Calculated properties

[ωB97M(2) with measured sublimation enthalpies and rev-vdW-DF2's formation energy of the solid] reaction TiBr4(g) + 1/2 Si2Cl6(g) + 7/2 H2(g) → TiSi(s) + 4 HBr(g) + 3 HCl(g) (remark: the same calculation in ωB97M-V missed its lab check): change in enthalpy on reaction, ΔH, at 298 K = 4.93 eV
[r²SCAN + Boltzmann transport with electron-phonon scattering] B82-AlZr₂ (remark: this method missed its lab check): phonon-limited electrical resistivity along a at 295 K = 67.8 uOhm cm, phonon-limited electrical resistivity along c at 295 K = 43.3 uOhm cm, phonon-limited resistivity 3/Tr(σ) at 295 K = 57.1 uOhm cm, carrier mean free path of the electrons at 295 K, as the ρλ product over the electron-phonon resistivity = 2.23 nm
[r²SCAN+rVV10] yttrium-doped wurtzite Al₀.₇₅Sc₀.₂₅N (2.08% of cation sites), zero external stress, random alloy modelled by one Al₃₅Sc₁₂YN₄₈ SQS: volume per cation site = 22.70 Å3, axial ratio c/a = 1.552, mean dimensionless internal parameter, u = 0.3911
[PBE0-D3(BJ)//ωB97X-D3(BJ)] gas-phase dissociative ionization e⁻ + Mo(allyl)3 → Mo(allyl)2 + allyl⁺ + 2 e⁻ (remark: not checked against measurements; a ground state's spin is unsure): thermochemical threshold at 0 K = 10.70 eV
[r²SCAN+rVV10] HfO₂ in the monoclinic P21/c phase, V substituting on 3.12% of cation sites and N on 1.56% of anion sites, zero external stress, random alloy modelled by one Hf₃₁VO₆₃N SQS (remark: not checked against measurements): min(a_pc, b_pc, c_pc) = 5.087 Å, middle pseudocubic lattice parameter = 5.172 Å, largest pseudocubic lattice parameter = 5.258 Å
[RPBE on r²SCAN geometries] Ti₂CN (No. 141), copper diffusion via vacancies, ordered alloy, substitutional on the Ti site, paired with a Ti vacancy (remark: not checked against measurements): solute–vacancy binding energy (positive = attractive) = -0.04 eV
[TASK] YNi2Si2 (I4/mmm) (remark: not checked against measurements): areal ballistic conductance for transport normal to the (001) plane = 0.778 ×10¹⁵ S/m², areal ballistic conductance for transport normal to the (100) plane = 0.673 ×10¹⁵ S/m², areal ballistic conductance for transport normal to the (110) plane = 0.641 ×10¹⁵ S/m², areal ballistic conductance for transport normal to the (101) plane = 0.713 ×10¹⁵ S/m², areal ballistic conductance for transport normal to the (111) plane = 0.666 ×10¹⁵ S/m², orientation-averaged ballistic conductance per unit area = 0.721 ×10¹⁵ S/m²
[LAK on r²SCAN geometries] a-In-Ga-O (cation ratio In:Ga = 1:5), O atom (bonded to 1 In and 2 Ga; 2.74 Å from the defect) at an O vacancy (charge 0; the missing O was bonded to 3 Ga; nearest metals Ga at 1.4 Å, Ga at 1.5 Å, Ga at 2.3 Å, Ga at 2.7 Å and Ga at 3.4 Å) (remark: such values missed their lab check; a learned potential made the glass; includes a lasting rearrangement of the glass): C_Q(¹⁷O) = 4.99 MHz
[ωB97M-V//ωB97X-D3(BJ)] gaseous Co(O)H2⁻, triplet, anion of: dihydridooxocobalt (remark: the singlet is spin-contaminated, so the true gap is probably about twice this; a ground state's spin is unsure): singlet–triplet electronic energy gap (E_S − E_T) = 0.44 eV
[DFT-HSE06] HfO2 (Pca21), vacancy of O, on the O site with 4 Hf neighbours at a mean 2.18 Å, net spin 0 μB at charge 0 and 1 μB at charge -1 (remark: such barriers missed their lab check, and real ones can be far lower): height of the crossing point above the initial-state minimum in the configuration coordinate diagram, electron capture at q = 0 = 0.00 eV, Marcus activation energy for electron capture by the defect in charge state 0 = 0.00 eV
[LAK on r²SCAN geometries] a-InGaZnO₄ cooled at a rate of 3 × 10¹² K/s, In atom (bonded to 5 O; to 6 O without the defect; 2.47 Å from the defect) at an O vacancy (charge +2; the missing O was bonded to 1 In and 2 Ga; nearest metals Ga at 2.2 Å, In at 2.5 Å, Ga at 2.7 Å, Ga at 3.2 Å and In at 3.7 Å) (remark: such values missed their lab check, which had only other elements; a learned potential made the glass; includes a lasting rearrangement of the glass): ¹¹⁵In quadrupolar coupling constant C_Q = 186 MHz
[r²SCAN+rVV10] antipolar o-ZrO₂ (Pbca) with Ti substituted at 6.25% of the cation sites, epitaxially strained to the (111) plane of the polar phase at +2% biaxial strain, in its own lowest-energy orientation, single Zr₃₀Ti₂O₆₄ SQS: volume per cation site = 34.19 Å3, average in-plane stress (positive = tensile, negative = compressive) = 8.3 GPa
[ωB97M(2)//PBE0-D3(BJ)] the gas-phase reaction ZrBr4 + H2S → ZrBr3(SH) + HBr (remark: not checked against measurements; the barrier from the reactants' complex may be much higher): enthalpy of activation, ΔH‡, at T = 298 K for a single step, with separated reactants as the zero of enthalpy = 70.9 kJ mol⁻¹
[ωB97X-D3(BJ)] the gas-phase protolysis AlCl3 + HCOOH → Al(HCOO)Cl2 + HCl: activation entropy at 298 K and 1 bar relative to the separated reactants on the singlet surface = -154.5 J/(mol K), ZPE(TS) − ΣZPE(isolated reactants) for the singlet path = -5.3 kJ mol⁻¹
[rev-vdW-DF2] OH-covered wurtzite ZnO(10-10) with 3.0 terminal OH nm⁻², 3.0 bridging OH nm⁻² and 3.0 H₂O nm⁻², band of the bend of OH bonded to Zn (mixed with the torsion of OH2 bonded to Zn; 4 modes per cell), in-plane cell area of 1.3 nm² (remark: such values missed their lab check in r2SCAN+rVV10): ω_harm (intensity-weighted mean) = 708 cm-1
[r²SCAN+rVV10] one Ru atom adsorbed on 4% biaxially tensile-strained free-standing pristine monolayer 1H-WSe₂, adsorbed state, relaxed: Bader charge of Ru = 0.21 e, Hirshfeld magnetic moment of Ru = 1.53 μB, net spin moment = 2 μB, d_min(Ru–Se) = 2.40 Å, d_min(Ru–W) = 2.66 Å